Computed values

Within TASK, an atomically thin sheet of tetragonal ThNI (No. 129) (2L) is found to have an ionization potential of 6.19 eV.

Within rVV10, a sheet of V2Pt3Se5Te5 (Cm) (1 layer) is found to have an electronic density of states near the Fermi level (within about 0.2 eV) of 0.443 states/eV per atom, a spin polarisation in the vicinity of the Fermi level of 44.60 % and a maximum local spin moment of 1.107 Bohr magnetons.

Within r2SCAN+D3(BJ), a neutral Al vacancy defect (Vac_Al) (8-fold site) in triclinic Ru₃Ir₂Cu₂Al₃ (No. 2) (calculated in a cell of 30 atoms) is found to have an electronic density of states near the Fermi level (within about 0.4 eV) of 0.945 states/eV per atom.

A neutral Zr antisite on the Ta site (Zr_Ta) in orthorhombic ZrTiTa₂Si₈ (No. 38) (calculated in a cell of 36 atoms) was studied in DFT-r2SCAN, where its mean radial displacement of the defect's first coordination shell (positive outward) equals 0.029 angstrom and its maximum host-atom displacement equals 0.049 angstrom.

The (110) surface of BaPdZnSb2 (P4/nmm) (4.8 Å film) was studied in DFT-HSE06 (remark: doubtful), where its electronic density of states near the Fermi level (within about 0.2 eV) equals 0.524 states/eV per atom.

a (1 1 0)-oriented cubic AgInBi surface (No. 216) (9.6 Å thick film) was studied in DFT (LDA) (remark: doubtful: it includes the strain energy of another functional's geometry), where its surface energy σ equals 0.63 J m-2.

A neutral Hg vacancy defect (Vac_Hg) in monoclinic Rb₂PdHg₂Cl₈ (No. 12) (26-atom simulation cell, with respect to the elemental phases) was studied in MACE-MPA-0+D3(BJ) (machine-learned potential), where its formation enthalpy equals 1.55 eV.

A neutral W vacancy defect (Vac_W) (site 2 of 3) in cubic Nb₁₁W₅ (No. 221) (calculated in a cell of 32 atoms) was studied in DFT-HSE06, where its electronic density of states near the Fermi level (within about 0.4 eV) equals 0.881 states/eV per atom.